Within DFT (PBEsol), the coincidence interface of Al(111) with Ti(0001) (commensurate 13:12 supercell, rotated 16.1°, with Ti strained 0.2%/0.2%) (remark: not checked against measurements; an idealized interface; a lower structure may exist; the misfit has moved into the conductor) is found to have a work of cleaving inside the Al, leaving its interfacial layer attached of 2.08 J/m².

the coincidence interface of Al(111) with Al2-terminated α-Al2O3(0001) (3:1 lattice match, 30° rotation, strains of 2.8% and 2.8% in Al2O3) was studied in RPBE (remark: not checked against measurements; an idealized interface; the interface's composition is only metastable), where its work of cleaving inside the Al, leaving its interfacial layer attached equals 1.37 J/m².